First-principles data

hexagonal TaCrGaC (space group P-6m2, #187), neutral gallium-on-chromium antisite, 32-atom supercell by HSE06 -> density of states within about 0.4 eV of the Fermi level 0.259 states/eV per atom, spin polarisation near the Fermi level 33.86 %, largest spin moment on one atom 2.304 μB
Co3GaGe2 (space group P6/mmm), neutral Ge vacancy, 36-atom cell by PBEsol -> density of states within about 0.4 eV of the Fermi level 0.928 states/eV per atom, spin polarisation near the Fermi level -35.36 %, largest spin moment on one atom 0.681 μB
RhGaSb (space group F-43m) by vdW-DF-C09 -> density of states within about 0.4 eV of the Fermi level 0.404 states/eV per atom
tetragonal TaPt4Zn3 (space group P4/mmm, #123), neutral platinum-on-zinc antisite (site 2 of 2), 32-atom supercell by HSE06 -> density of states within about 0.4 eV of the Fermi level 0.287 states/eV per atom
orthorhombic WMoIrAg (space group Pmm2, #25), neutral tungsten-on-silver antisite (next to 4 Ag, 6 Mo and 2 W), 32-atom supercell by r2SCAN -> density of states within about 0.4 eV of the Fermi level 0.681 states/eV per atom
Ag2NiAu (space group Cmmm) by LDA -> density of states within about 0.4 eV of the Fermi level 0.969 states/eV per atom
Zr4TaNbSi4 (space group P4/m) by PBEsol -> density of states within about 0.4 eV of the Fermi level 0.475 states/eV per atom, shear modulus (Hill average) 112.8 GPa, Young's modulus (Hill average) 275.8 GPa, highest zone-centre vibration of the computed cell 440.8 cm⁻¹, energy of mixing from Zr2TaSi2 and Zr2NbSi2 in the P4/mbm structure -0.291 meV/atom, Poisson's ratio (Hill average) 0.222
Ba2Au (space group I4/mmm) by r2SCAN -> density of states within about 0.4 eV of the Fermi level 0.885 states/eV per atom
tetragonal RhSn2 (space group I4/mcm, #140), lithium-on-tin substitution, 1 out of 16 by r2SCAN -> density of states within about 0.4 eV of the Fermi level 0.390 states/eV per atom
tetragonal Ti4NiCu (space group P4/mmm, #123), cobalt-on-nickel substitution, 1 out of 4 by PBEsol -> density of states within about 0.4 eV of the Fermi level 0.775 states/eV per atom
C15 NbCr2, zirconium-on-niobium substitution, 1 out of 8 by v2-sregTM -> density of states within about 0.4 eV of the Fermi level 1.032 states/eV per atom
orthorhombic V3Ru5 (space group Pbam, #55), molybdenum-on-vanadium substitution (8-fold site), 1 out of 12 by HSE06 -> density of states within about 0.4 eV of the Fermi level 0.312 states/eV per atom
MgSc2Al9 (space group P4/mmm) by BEEF-vdW -> density of states within about 0.4 eV of the Fermi level 0.382 states/eV per atom
trigonal KTlAu2Te2 (space group P-3m1, #164) by mBEEF -> density of states within about 0.4 eV of the Fermi level 0.062 states/eV per atom
tetragonal BaCaTa2O6 (space group P4/mmm, #123), neutral tantalum vacancy, 40-atom supercell by r2SCAN -> density of states within about 0.4 eV of the Fermi level 0.135 states/eV per atom
tetragonal WGe2 (space group I4/mmm, #139), nickel-on-germanium substitution, 10% Ni doping by GAM -> density of states within about 0.4 eV of the Fermi level 0.418 states/eV per atom
Li2WF6 (space group P-31m) by OFR2 (remark: doubtful: the average over energy may be far from the value at the Fermi level itself, and can even change the other way) -> density of states within about 0.4 eV of the Fermi level 0.900 states/eV per atom
tetragonal MgZnGaAl2 (space group I4mm, #107), mercury-on-aluminum substitution, 1 out of 10 by HSE06 -> density of states within about 0.4 eV of the Fermi level 0.208 states/eV per atom
orthorhombic NiP2 (space group Pnnm, #58), silver-on-nickel substitution, 25% Ag doping by HSE06 -> density of states within about 0.4 eV of the Fermi level 0.268 states/eV per atom
tetragonal BaAgO2 (space group P4/mmm, #123), calcium-on-barium substitution, 25% Ca doping by v2-sregTM -> density of states within about 0.4 eV of the Fermi level 0.178 states/eV per atom
tetragonal HfTa4C5 (space group I4/m, #87), sulfur-on-carbon substitution (next to 2 Hf and 4 Ta), 1 out of 15 by r2SCAN -> density of states within about 0.4 eV of the Fermi level 0.311 states/eV per atom
orthorhombic AgCuIn4 (space group Fmmm, #69), neutral copper vacancy, 24-atom supercell by r2SCAN -> density of states within about 0.4 eV of the Fermi level 0.378 states/eV per atom
orthorhombic Ta3Nb4N7 (space group Amm2, #38), hafnium-on-niobium substitution (site 4 of 4), 12.5% Hf doping by r2SCAN -> density of states within about 0.4 eV of the Fermi level 0.205 states/eV per atom
monoclinic In4GaAlSb6 (space group C2, #5), tin-on-indium substitution (site 1 of 4), 1 out of 12 by r2SCAN -> density of states within about 0.4 eV of the Fermi level 0.385 states/eV per atom
tetragonal Zr2IrNi3Si4 (space group P-4m2, #115), tantalum-on-zirconium substitution, 1 out of 8 by r2SCAN -> density of states within about 0.4 eV of the Fermi level 0.359 states/eV per atom
MnFeSi2 (space group Fm-3m), Ni substituting for Mn, 1 in 8 by PBEsol -> density of states within about 0.4 eV of the Fermi level 0.662 states/eV per atom
Ti8C3P2N3 (space group P-3m1), As substituting for P, 25% As by PBEsol -> density of states within about 0.4 eV of the Fermi level 0.356 states/eV per atom
orthorhombic La3SnSb2 (space group Immm, #71) by SOGGA -> density of states within about 0.4 eV of the Fermi level 0.609 states/eV per atom
tetragonal Cu9Al2Ge (space group P4/mmm, #123), neutral interstitial oxygen, 48-atom supercell by r2SCAN+D3(BJ) -> density of states within about 0.4 eV of the Fermi level 0.272 states/eV per atom
ZrPd2Cu (space group Pmmn), Ta substituting for Zr, 1 in 8 by HSE06 -> density of states within about 0.4 eV of the Fermi level 0.326 states/eV per atom
orthorhombic La3Cu (space group Pnma, #62) by optB86b-vdW -> density of states within about 0.4 eV of the Fermi level 1.353 states/eV per atom
cubic Fe3Ge (space group Fm-3m, #225), gallium-on-germanium substitution, 1 out of 8 by rev-vdW-DF2 -> density of states within about 0.4 eV of the Fermi level 0.951 states/eV per atom, spin polarisation near the Fermi level -12.91 %, net spin moment of the cell 43.08 μB, largest spin moment on one atom 2.533 μB